1. GaS (P63/mmc), β-GaS-type structure, in tension along [0001], other stresses relaxed: r2SCAN+rVV10 (remark: the structure may change to another form before the highest stress) gap between the layers (at 4.4% tensile strain) 3.515 Å, gap between the layers (at 5% tensile strain) 3.564 Å, gap between the layers (at 5.6% tensile strain) 3.610 Å, gap between the layers (at 6.2% tensile strain) 3.658 Å, gap between the layers (at 6.7% tensile strain) 3.694 Å, gap between the layers (at 7.5% tensile strain) 3.753 Å